Compound	Symmetry	System	Method	Remark	Result
amorphous InGaZnO$_{4}$ with a low mass density of 5.53 g cm⁻³	-	11 non-hydroxyl O atoms (those within 4 Å of the defect) at interstitial H (charge +1; as a hydroxyl; nearest metals Ga at 2.3 Å, Zn at 2.4 Å, Zn at 2.5 Å, Zn at 2.5 Å and Ga at 2.9 Å)	DFT-r2SCAN	not checked against measurements; a learned potential made the glass; without the cell's charged background, about 0.2 eV higher per unit of positive charge	average initial-state O 1s core-level binding energy shift relative to the same atoms in the defect-free structure 0.05 eV
oxygen vacancy (V_O) in amorphous gallium zinc oxide with Ga:Zn = 1:1	-	site-averaged	HSE06 (relaxed in HSE06) + transition-state theory with r2SCAN prefactors	a learned potential made the glass; not checked against measurements	log10 of the vacancy hop rate (s⁻¹), lowest-barrier hop, charge state +2, 100 °C 2.2
6-layer stack of BN in Ab Ca Ab Ca Ab Bc stacking	-	stacking listed bottom to top, anions in uppercase	rev-vdW-DF2	not checked against measurements; this method probably binds layers somewhat too strongly	interlayer E$_{bind}$ (per interface) 21.43 meV/Å²
beta-Si$_{3}$N$_{4}$	P6$_{3}$/m	Ge-P pair (Ge$_\text{Si}$–P$_\text{Si}$), total magnetization (μB): 0 for q = +1, 1 for q = 0	DFT-HSE06	one charge is never the lowest (negative U); such values missed their lab check	Franck–Condon energy E$_{FC}$ in final charge state +1, from the ground-state geometry of initial charge state 0 1.55 eV; mean number of phonons emitted (Huang–Rhys factor) on relaxing in charge state +1 from the charge 0 geometry 32; 1D effective phonon energy ħΩ, charge +1, +1/0 CCD 44 meV; Franck–Condon energy E$_{FC}$ in final charge state 0, from the ground-state geometry of initial charge state +1 1.03 eV; mean number of phonons emitted (Huang–Rhys factor) on relaxing in charge state 0 from the charge +1 geometry 22; 1D effective phonon energy ħΩ, charge 0, +1/0 CCD 41 meV
hydrogen-passivated Si(100)-2×1 surface with one hydrogen atom on each dimer atom	-	etch step (*Si)2(*SiH)Si• + CHF3(g) → (*Si)2(*SiH)SiF + CHF2(g) (the dangling bond taking F from CHF3), supercell cross-section 1.18 nm²	rev-vdW-DF2//r2SCAN+rVV10	not checked against measurements	reactant adsorption energy (negative if bound) -0.18 eV; ΔE$_{rxn}$ with reactants and products at infinite separation -0.29 eV; reaction energy from separated reactants to adsorbed products -0.45 eV; energy required to desorb the volatile reaction product 0.17 eV
dissociation of surface-bound SiCl$_{3}$OCH(CH$_{2}$N(CH$_{3}$)$_{2}$)(CH$_{3}$) into surface-bound 1-dimethylamino-2-propoxide (dmap) and SiCl$_{3}$ on Ni/Si-terminated NiSi(010) (axes b < a < c)	-	dmap: 1-dimethylamino-2-propoxide	rev-vdW-DF2	this method missed its lab check; the surface itself rearranges; it probably has a faster way to split; only an estimate, as no saddle converged	energy barrier for the surface reaction from the adsorbed initial state 0.84 eV; transition-state level on the energy profile, with the gas-phase reactant as zero -0.58 eV
α-quartz SiO$_{2}$	-	Hf-Cu pair (Hf$_\text{Si}$–Cu$_\text{i}$), charge +2, spin 1/2, about C1 symmetry, nucleus: Cu with 4 O at 1.89 to 2.24 Å, part of the defect and with the most spin	DD-PBE0 on HSE06 geometries	transition-metal guests' couplings missed their lab check; much of the isotropic part may be the PAW potential's error; the orbital term is left out, and may be large	⁶³Cu isotropic hyperfine constant -41.3 MHz
m-HfO$_{2}$	-	N-vacancy pair (N$_\text{O}$–v$_\text{O}$), O sites: CN = 4 to Hf, d$_{avg}$ = 2.20 Å, and CN = 4 to Hf, d$_{avg}$ = 2.20 Å, M = 1 μB (q = 0), 0 μB (q = -1), metastable at q = 0	DFT-HSE06	-	offset ΔQ of the potential energy curve minima for charge states 0 and -1 2.82 amu^½ Å; largest shift in atomic position between the relaxed 0 and -1 charge states 0.10 Å
monoclinic ZrO2	P21/c	Cl on O's site next to Mg on Zr's site, charge -2, spin 1/2, on the O site with 3 Zr at a mean 2.09 Å, about C1 symmetry, nucleus: Zr with 7 O at 2.05 to 2.29 Å, 3.29 Å from the atom with the most spin	r2SCAN on HSE06 geometries	hardly checked against measurements for such a metal; the orbital term is left out, and may be large; the isotropic part lacks core polarization; in a test radical the isotropic part was over 25% off the all-electron value	axial hyperfine parameter b of ⁹¹Zr (defined by A∥ = a + 2b) -1.07 MHz
gaseous AlCl(OSiMe3)	-	name: chloro(trimethylsiloxo)aluminium	binary-encounter-Bethe (BEB) theory on G0W0 levels//ωB97X-D3(BJ)	not checked against measurements	position of the maximum in the electron ionisation cross-section 69 eV
fluorine occupying one sulfur site in a single layer of 2H-MoS$_{2}$ in vacuum with both in-plane lattice constants expanded by 2%	-	-	r2SCAN+rVV10	such values missed their lab check	E(+1/0) - E$_{VBM}$ 0.60 eV; E$_{CBM}$ - E(+1/0) 0.69 eV; Fermi-level position of the +1/0 charge-state transition, with the vacuum level as zero -5.41 eV
reaction SiH2I2* → SiH2I* + I* on Si-terminated MnP-type RhSi(011) (axes b < a < c) precovered with 4.4 CH2CHCH2 per nm²	-	cell cross-section 1.58 nm^2	r2SCAN+rVV10//rev-vdW-DF2	not checked against measurements; the layer rearranges into a higher form than its reference, and a lower one may exist	surface reaction energy ΔE, each adsorbate in its own cell -0.58 eV
amorphous Ga-Zn-O with Ga:Zn = 1:5	-	Zn atom (bonded to 4 O; 3.05 Å from the defect) at an O vacancy holding two H (charge +2; as one H on metal and a hydroxyl; the missing O was bonded to 1 Ga and 3 Zn; nearest metals Ga at 1.7 Å, Zn at 2.1 Å, Zn at 2.1 Å, Zn at 2.3 Å and Zn at 3.4 Å)	LAK on r2SCAN geometries	such values missed their lab check; a learned potential made the glass	⁶⁷Zn quadrupolar coupling constant C_Q 25.2 MHz
initially bare TiN(100), after 2.8 exchanges per nm² of N for 3 Cl	-	one impact of a neutral 25 eV Ar atom, incident along the normal, aimed at a point 0.1 Å from the highest Ti atom, on a line that passes 0.10 Å from Ti at the top and 0.09 Å from N 1.9 Å below the top, slab at 0 K, depths below the host's highest atom, negative above it	r2SCAN molecular dynamics	one trajectory, not a mean	projectile depth position (t = 1.2 fs) -4.24 Å; projectile depth position (t = 7.1 fs) -3.59 Å; projectile depth position (t = 13 fs) -2.94 Å; projectile depth position (t = 18.9 fs) -2.30 Å; projectile depth position (t = 26.2 fs) -1.58 Å; projectile depth position (t = 28.8 fs) -1.41 Å
V_Ga close to the coherent In$_{0.5}$Ga$_{0.5}$As/InP(001) heterointerface, In$_{0.5}$Ga$_{0.5}$As strained to InP	-	5.2-Å depth into In$_{0.5}$Ga$_{0.5}$As relative to interface 1, bonded to 4 As atoms	DFT-r2SCAN	one site in one model; the defect moves or rebonds away from this site; not converged with the cell's size; a broken-symmetry spin state; the same calculation in HSE06 missed its lab check	effective U for charge state 0 -0.51 eV
a-InGaZnO (In:Ga:Zn = 3:1:1)	-	O atom (bonded to 3 In; 3.05 Å from the defect) at an O vacancy holding one H (charge +1; as H on metal; the missing O was bonded to 4 In; nearest metals In at 2.1 Å, In at 2.3 Å, In at 2.3 Å, In at 2.5 Å and In at 3.1 Å)	HSE06 on r2SCAN geometries	such values missed their lab check; a learned potential made the glass	¹⁷O C_Q 4.54 MHz
reaction SiBr$_{4}$(g) + SiH$_{2}$Cl$_{2}$(g) → SiHCl$_{2}$SiBr$_{3}$(g) + HBr(g)	-	-	CCSD(T)//ωB97X-D3(BJ)	not checked against measurements; its basis overbinds saddles with such heavy atoms, so the barrier is probably too low	ΔH‡(298 K) relative to separated reactants on the singlet surface 268.7 kJ mol⁻¹
a Si dangling bond (backed by three O) near the interface of SiO2 on Si0.5Ge0.5(001) strained to Si	-	3.6 Å into the amorphous SiO2 from interface 2, total charge 0, reaction: Si-F + H2O → Si-OH + HF	DFT-HSE06	one path at one site in one model; the products have a lower arrangement; not checked against measurements	E$_{final}$ − [E(isolated neutral passivated site) + E(H$_{2}$O, gas)] 0.63 eV
Ru	P63/mmc	Cu-S pair (Cu on Ru's site and S on Ru's site), 96-site supercell, 2.86 Å apart, on lattice sites 2.71 Å apart, sharing 3 host neighbours	DFT-r2SCAN	-	change in total relaxation volume on association of the two defects 0.3 Å³; largest shift in position of any host atom 0.07 Å; partial charge on copper from Bader analysis 0.08 e; shortest Cu-Ru interatomic distance 2.62 Å; displacement of Cu from the ideal lattice site 0.07 Å; partial charge on sulfur from Bader analysis -0.55 e
isolated Ag_ad on W(110) (biaxial tension, ε = 1.5%)	-	-	transition-state theory on RPBE	not checked against measurements; the prefactor is assumed, and may be tenfold off	hopping rate per path in the easiest direction at 25 °C 1.1e+10 s⁻¹; hopping rate per path in the easiest direction at 100 °C 4.9e+10 s⁻¹; hopping rate per path in the easiest direction at 250 °C 2.9e+11 s⁻¹
a-InGaZnO (In:Ga:Zn = 1:3:6)	-	O atom (bonded to 1 Ga and 3 Zn; 3.71 Å from the defect) at an O vacancy (charge 0; the missing O was bonded to 1 Ga and 2 Zn; nearest metals Zn at 1.3 Å, Ga at 1.6 Å, Ga at 2.8 Å, Zn at 2.9 Å and Zn at 3.4 Å)	DFT-r2SCAN	not checked against measurements; a learned potential made the glass; with the core hole its sign may differ	initial-state O 1s core-level shift (CLS) from the mean O binding energy in the defect-free film 0.44 eV; initial-state O 1s core-level shift (CLS) from the same atom's binding energy in the pristine structure -0.01 eV
amorphous Ga$_{2}$O$_{3}$ (a-Ga$_{2}$O$_{3}$)	-	O atom (of a hydroxyl; neighbours Ga at 1.96 Å (which has 5 O), Ga at 2.05 Å (6 O), Ga at 2.14 Å (5 O); H at 0.992 Å; 0.99 Å from the defect) at interstitial H (charge +1; as a hydroxyl; nearest metals Ga at 2.4 Å, Ga at 2.4 Å, Ga at 2.5 Å, Ga at 2.5 Å and Ga at 2.6 Å)	r2SCAN ΔSCF	a learned potential made the glass; without the cell's charged background, about 0.2 eV higher per unit of positive charge	O 1s chemical shift in binding energy, referenced to the average of all O sites in the defect-free film 1.10 eV
amorphous In-Ga-O with In:Ga = 1:5	-	O atom (bonded to 2 Ga at 1.81 to 1.83 Å) (the lower in coupling of 2 such), pristine, quenched model 6	HSE06 on r2SCAN geometries	such values missed their lab check; a learned potential made the glass; the sign means little, as η is near 1	¹⁷O C_Q -5.09 MHz
bare GaAs(110)	-	etch step *AsH2 + *AsH → *As + AsH3(g) (AsH3 forming from AsH2 and a neighbouring AsH; once the site has reacted with 3 HCl), 1.35 nm² cell	rev-vdW-DF2//r2SCAN+rVV10	not checked against measurements; the initial surface may have a lower form; the product's form varies between like surfaces	reaction energy to separated products 1.52 eV; ΔE$_{rxn}$ to the adsorbed (pre-desorption) products 0.89 eV
Co	Fm$\bar{3}$m	kink in the close-packed A ledge with a square microfacet on the (111) surface plane, no reconstruction, (659) vicinal surface with 8.1 Å wide terraces and a kink-kink distance of 8.6 Å, average for 9-fold coordinated Co atoms (neighbors within 2.94 Å)	DFT-PBEsol	-	outward relaxation perpendicular to the vicinal surface relative to the bulk-terminated position -0.05 Å; mean bond-length relaxation (d − d$_{bulk}$)/d$_{bulk}$ -1.0 %; centroid of the occupied d-projected DOS with respect to E$_{F}$ -2.09 eV; atomic moment μ$_{at}$ 1.71 μB
In_Si defect 1.9 Å beneath the Co/Si-terminated (110) surface of CoSi$_{2}$	-	-	rev-vdW-DF2	this method missed its lab check on pure metals	formation energy of substitutional In at the Si site relative to InH$_{3}$(g) − 3/2 H$_{2}$(g) and Si(s) -0.19 eV; energy of the impurity at this site relative to the same kind of site 3.8 Å deep (negative means more stable here) 0.02 eV
w-Al$_{0.67}$Sc$_{0.33}$N(0001) capacitor (Mo(110) electrodes, shorted, V = 0)	-	8 cation planes thick, ordered alloy with zigzag chains of the rarer cation, bcc Mo strained to fit the film, single domain, with Ti in place of the metal of the electrode's first plane at its top interface, polarized toward the top interface, at the interface that the polarization points toward	r2SCAN+rVV10	not checked against measurements; an interface reacted	areal density of Al(film)–Ti(electrode) contacts 21.7 per nm²; length of the shortest contact between aluminum in the film and titanium in the electrode 2.70 Å; average Al(film)–Ti(electrode) contact distance 2.93 Å; areal density of Sc(film)–Ti(electrode) contacts 15.7 per nm²; length of the shortest contact between scandium in the film and titanium in the electrode 2.86 Å; average Sc(film)–Ti(electrode) contact distance 3.41 Å
bare diamond(100), with symmetric dimers (2×1)	-	reacted SiH4 (split into SiH3 (on C) and H (on C)), coverage 0.99 per nm²	r2SCAN on r2SCAN+rVV10 geometries	other products may be lower	change in vacuum level on adsorption (after minus before) -0.36 eV
clean (110) surface of molybdenum	-	band of the antisymmetric deformation of CH3 bonded to Ga (2 modes per cell) at the reacting site after the step GaMe3 → GaMe2* + Me*, supercell cross-section 1.1 nm²	r2SCAN+rVV10	such values missed their lab check in r2SCAN+rVV10; the product may have lower forms	lowest harmonic normal-mode frequency within the band 1427 1/cm; upper end of the band's harmonic frequency range 1441 1/cm
ScAl	Pm$\bar{3}$m	freestanding 0.64-nm-diameter nanowire oriented along the [110] direction, 8 atoms per unit cell, composition Al$_{4}$Sc$_{4}$	PBEsol on rescaled r2SCAN geometries	-	max. site magnetic moment 0.16 μB; algebraically smallest magnetic moment on any atom (largest moment defined as positive) 0.00 μB; net magnetic moment per 8-atom cell (sum of atomic moments) 0.54 μB
RuO(OH)$_{4}$ + C$_{6}$H$_{8}$O$_{7}$ = RuO$_{2}$(C$_{6}$H$_{6}$O$_{7}$)(H$_{2}$O) + 2 H$_{2}$O (aqueous)	-	ligand, in any protonation state: citrate	r2SCAN-D4/SMD//B3LYP-D4 with 12 explicit outer waters	not checked against measurements, and ωB97M-V/SMD's mean absolute error on binding constants is 2.5 log units; a structure keeps a stray imaginary mode	log K value for the reaction at 25 °C 6.2
Pt_6 on single-layer MoTe$_{2}$	-	most stable of the structures adsorbed flat	r2SCAN+rVV10	the flat form isn't level	shortest intracluster Pt–Pt distance 2.57 Å; shortest distance to a surface Te atom 2.49 Å; Bader net charge on the supported cluster (positive = electron-deficient) -1.74 e; Hirshfeld-partitioned net spin moment on the supported cluster 0.0 μB; E$_{adh}$, frozen free-cluster reference (positive = bound) 7.33 eV